With r2SCAN meta-GGA, we obtain for η-Ta2N3 (Pnma) a mean Bader charge (Ta) of 2.42 e and a mean Bader charge (N) of -1.61 e.
With r2SCAN meta-GGA, we obtain for LaY2Mg3Ir2Pt (Amm2) an elastic constant (C44) of 33.5 GPa, an elastic constant (C55) of 47.3 GPa and an elastic constant (C66) of 43.7 GPa.
With r2SCAN meta-GGA, we obtain for AlSr$_4$Ge$_3$ (Pmm2, orthorhombic) an elastic constant (C11) of 85.4 GPa, an elastic constant (C12) of 22.8 GPa, an elastic constant (C13) of 18.0 GPa, an elastic constant (C22) of 78.4 GPa, an elastic constant (C23) of 22.0 GPa and an elastic constant (C33) of 70.9 GPa.
Calculations on PuY$_2$Na$_3$S$_6$ (C2/m, monoclinic) with r2SCAN meta-GGA yield a site moments (Pu) of 4.72 μB.
Calculations on CuIrLa$_2$ (Amm2, orthorhombic) with r2SCAN meta-GGA yield a bulk modulus of 73 GPa.
With r2SCAN meta-GGA, we obtain for In$_3$IrSr$_2$ (P6$_3$/mmc, hexagonal) a colour CIELAB (L*) of 78, a colour CIELAB (a*) of -2, a colour CIELAB (b*) of 2 and a colour CIELAB (C*) of 2.
Calculations on GaNiCoHf (F$\bar{4}$3m, cubic) with r2SCAN + spin-orbit coupling yield a spin magnetisation of 0.42 T.
Calculations on Fe-1212 (FeCu$_2$YSr$_2$O$_7$) (Ima2, orthorhombic) with r2SCAN+U shifted to the HSE06 gap yield a refractive index at 589 nm (along a) of 2.04, a refractive index at 589 nm (along b) of 2.49 and a refractive index at 589 nm (along c) of 2.48.
Calculations on Sr$_2$FeC$_2$N$_2$ (Ibam, orthorhombic) with r2SCAN meta-GGA yield a volume of 14.3 Å³/atom.
With r2SCAN meta-GGA, we obtain for Al$_9$Mn$_3$Ca (C2/m, monoclinic) a mean Bader basin volume (Ca) of 13.3 Å³, a mean Bader basin volume (Mn) of 18.8 Å³ and a mean Bader basin volume (Al) of 15.4 Å³.
With r2SCAN+U, we obtain for NpInTl$_2$Br$_8$ (P2/m, monoclinic) a sizes of spin moments (with spin-orbit coupling, Np) of 3.65 μB and a net spin moment (with spin-orbit coupling) of 3.89 μB per formula unit.
Calculations on CeCs$_3$F$_6$ (Fm$\bar{3}$m, cubic) with r2SCAN+U yield a site moments (Ce) of 0.93 μB.
With r2SCAN+rVV10, we obtain for RbCsSiS$_3$ (C2/m, monoclinic) an energy above hull of 0.0 meV/atom, a cohesive energy of 3.95 eV/atom and a density of 3.09 g/cm³.
Calculations on La$_6$P$_3$OS$_2$ (C2/m, monoclinic) with r2SCAN+rVV10 (remark: metallic, and in good metals electrons carry most of the heat) yield a bulk over shear modulus of 1.78, a longitudinal sound speed of 5.17 km/s, a transverse sound speed of 2.93 km/s, a mean sound speed of 3.26 km/s, a Debye temperature of 332 K and a minimum lattice thermal conductivity of 0.72 W/(m K).
With r2SCAN+rVV10, we obtain for ZrCuKTeS$_2$ (Cmcm, orthorhombic) a permittivity at 633 nm (ε1) of 7.9 and a permittivity at 633 nm (ε2) of 8.5.
With r2SCAN+rVV10, we obtain for TaRbH$_2$Cl$_8$ (P$\bar{1}$, triclinic) a cohesive energy with spin-orbit coupling of 3.41 eV/atom.
Calculations on CuRu$_2$Sc$_3$ (P4/mmm, tetragonal) with r2SCAN meta-GGA yield a reflectance (450 nm) of 46 %, a reflectance (550 nm) of 46 %, a reflectance (633 nm) of 45 % and a reflectance (650 nm) of 46 %.
With r2SCAN meta-GGA, we obtain for MgAg$_2$CaCl$_6$ (R3, rhombohedral) a mean electron effective mass of 0.41 m_e.
With r2SCAN meta-GGA, we obtain for Sn$_6$Au$_2$Ag (C2/m, monoclinic) a formation energy of 0.02 eV/atom.
With r2SCAN meta-GGA, we obtain for AmY$_6$O$_{12}$ (R$\bar{3}$, rhombohedral) a volume of 14.0 Å³/atom.
Calculations on Al$_3$AuCa$_3$Si$_2$ (P$\bar{6}$2m, hexagonal) with r2SCAN meta-GGA yield a colour CIELAB (L*) of 81, a colour CIELAB (a*) of -4, a colour CIELAB (b*) of 4 and a colour CIELAB (C*) of 6.
With r2SCAN meta-GGA, we obtain for ScRh6Ga5 (Cmmm) a unscreened plasma energy of free electrons of 3.92 eV, a least unscreened plasma energy over polarisations of 3.44 eV, a lowest plasmon of 18.88 eV, a sunlight absorbed by an opaque piece of 50 %, a daylight through a 10 nm film of 28 % and a width of hyperbolic range of 0.00 eV.
With r2SCAN meta-GGA, we obtain for IrLaSi$_2$ (R$\bar{3}$m, rhombohedral) an absorption of a small sphere in water (400 to 700 nm) of 17 μm²/μm³ and an absorption of a small sphere in water (700 to 1350 nm) of 8.3 μm²/μm³.
With r2SCAN shifted to the HSE06 gap + spin-orbit coupling, we obtain for AuBiOS (P2$_1$, monoclinic) a computed onset above band gap of 0.21 eV, an onset of direct absorption at 10 per μm of 2.32 eV, a direct absorption at 589 nm of 2.6 per μm and an efficiency of an ideal solar cell 0.5 μm thick by direct absorption of 23.5 %.
With r2SCAN meta-GGA, we obtain for HgPr (Pm$\bar{3}$m, cubic) (remark: 4f moments left out) a log moment slope with log volume of 0.19 and a hydrostatic bulk modulus of 60.4 GPa.
Calculations on Ga$_4$Mn$_3$ (C2/m, monoclinic) with r2SCAN meta-GGA yield a states at the Fermi level of 0.41 per eV per atom.
With r2SCAN meta-GGA, we obtain for Li$_5$SbS$_3$I$_2$ (Pnnm, orthorhombic) a field gradient Vzz (Sb) of -27.0 ×10²¹ V/m², a field gradient's asymmetry (Sb) of 0.02, a quadrupole coupling size (Sb) of 354 MHz and a highest NQR line (Sb) of 106 MHz.
With HSE06 hybrid DFT, we obtain for TiUTlTe$_5$ (Pmma, orthorhombic) a computed band gap of 0.00 eV.
Calculations on SmCoSi2 (Cmcm) with r2SCAN meta-GGA yield an interband ε2 (0.5 eV) of 42, an interband ε2 (0.75 eV) of 33, an interband ε2 (1 eV) of 22, an interband ε2 (1.25 eV) of 17, an interband ε2 (1.5 eV) of 14 and an interband ε2 (2 eV) of 11.
With r2SCAN meta-GGA, we obtain for TlSr$_2$Na$_2$ (I4/mmm, tetragonal) a unscreened plasma energy of free electrons of 4.00 eV, a least unscreened plasma energy over polarisations of 3.84 eV, a lowest plasmon of 6.61 eV, a plasmonic quality −ε1/ε2 at 633 nm of 1.6, a sunlight absorbed by an opaque piece of 29 % and a daylight through a 10 nm film of 61 %.
Calculations on InLaSr (P6$_3$/mmc, hexagonal) with r2SCAN meta-GGA yield a quadrupole coupling size (La) of 19.2 MHz, a highest NQR line (La) of 4.11 MHz, a field gradient Vzz (In) of 1.94 ×10²¹ V/m², a field gradient's asymmetry (In) of 0.00, a quadrupole coupling size (In) of 36.3 MHz and a highest NQR line (In) of 6.04 MHz.
With r2SCAN meta-GGA, we obtain for Ti$_3$AlCa$_4$Si$_4$O$_{19}$F (P$\bar{1}$, triclinic) a field gradient Vzz (F) of 8.98 ×10²¹ V/m² and a field gradient's asymmetry (F) of 0.57.